First-principles data

r2SCAN+SOC predicts that Fe₄Ga₃Ti [Pmmm] has a m_orb(Ti) for M ∥ b of -0.027 Bohr magnetons and a titanium orbital moment m_orb for S ∥ c of -0.024 Bohr magnetons.
r2SCAN+SOC predicts that Nb2Co2Pd [P4/mbm] has a cobalt orbital moment m_orb for S ∥ c of 0.030 Bohr magnetons.
r2SCAN+SOC gives FeNi₂Zn [P4/mmm] an iron orbital moment m_orb for S ∥ c of 0.057 Bohr magnetons and a Fe orbital moment for magnetization along the a axis of 0.048 Bohr magnetons.
r2SCAN+SOC gives AuMnNi₂ [P4/mmm] a manganese orbital moment m_orb for S ∥ c of 0.006 Bohr magnetons, a Mn orbital moment for magnetization along the a axis of 0.013 Bohr magnetons and a Ni orbital moment for magnetization along the a axis of 0.034 Bohr magnetons.
r2SCAN+SOC gives Nb₃SnTi₄ [P4/mmm] a titanium orbital moment m_orb for S ∥ c of -0.020 Bohr magnetons and a Ti orbital moment for magnetization along the a axis of -0.022 Bohr magnetons.
r2SCAN+SOC gives CrFe2Ni [I-4m2] a chromium orbital moment m_orb for S ∥ c of -0.013 Bohr magnetons and a Cr orbital moment for magnetization along the a axis of -0.011 Bohr magnetons.
r2SCAN+SOC gives B₆Co₁₂Sc [R3̄m] a Sc orbital moment for magnetization along the a axis of -0.008 Bohr magnetons.
r2SCAN+SOC predicts that HgCrSbCl6 [P312] has an orbital contribution to the Cr magnetic moment with spins oriented along [1 0 0.70] of -0.017 Bohr magnetons and an orbital contribution to the Cr magnetic moment with spins oriented along [1 0 −0.87] of -0.017 Bohr magnetons.